Simulation summary

formula & space group & case & functional & remark & result \\
\hline
Co$_{8}$Ge & I4/mmm & neutral germanium on the cobalt site (next to 11 Co and 1 Ge), 27-site supercell & r2SCAN & - & average nearest-neighbor outward relaxation at the defect site 0.037 angstrom; largest atomic shift in the host crystal 0.126 angstrom \\
RbSO2H & C2/m, monoclinic & neutral rubidium vacancy (5-fold site), 40-atom cell, from the pure elements & MACE-MPA-0 (machine-learned potential) & - & formation energy 3.3 eV \\
Tl$_{2}$ReCl$_{2}$Br$_{4}$ & C2/m & (001)-oriented surface, slab thickness = 17.7 Å & optB88-vdW & not the ground state & magnetization M 0.3 μ_B/atom \\
Ga$_{3}$PAs$_{2}$ & C222$_{1}$ & neutral arsenic on the gallium site (next to 2 As and 2 P), 24-atom supercell, elemental reference states & MACE-MPA-0+D3(BJ) (machine-learned potential) & - & formation energy 1.7 eV \\
Mg$_{3}$Sc$_{4}$Cu & P4/mmm & (110)-oriented surface, slab thickness = 6.9 Å & PBEsol & - & calculated bandgap energy 0.0 eV \\
La3PdCu3 & Imm2 & neutral Cu-on-La antisite (12-fold site), 35-atom cell, from the pure elements & vdW-DF3-opt2 & doubtful: it includes the strain energy of another functional's geometry & formation energy 3.1 eV \\
TiVNi2Ge4 & I4/mmm & - & MACE-MPA-0 (machine-learned potential) & - & incompressibility 152 GPa \\
TiFe3Al2 & P4/mmm & neutral C interstitial, 24-atom cell & PBEsol & - & largest atomic shift in the host crystal 0.228 angstrom \\
hexagonal GaTe & P6$_{3}$/mmc & manganese replacing tellurium, site fraction 1/16 & r2SCAN+rVV10 & - & net spin magnetization integrated over the cell 3 Bohr magnetons; largest local magnetic moment (spin contribution) 4.005 Bohr magnetons \\
α-Sr2VO4 & I4/mmm & (001) surface, 12.6 Å film & PBEsol & - & surface formation energy 0.7 J m⁻² \\
Co$_{2}$PdNiTe$_{6}$ & R3 & neutral cobalt vacancy defect (next to 1 Pd and 6 Te), 30-atom supercell, elemental reference states & SevenNet-l3i5 (machine-learned potential) & - & formation energy 0.1 eV \\
Ti$_{5}$Mo & P$\bar{1}$ & neutral molybdenum vacancy defect, 36-site supercell & r2SCAN+SOC & - & DOS near E$_{F}$ (about ±0.4 eV) 1.243 states/eV per atom \\